Zn4SSePo2 (space group I-42m) was studied in r2SCAN, where its V/N equals 26 Å³/atom.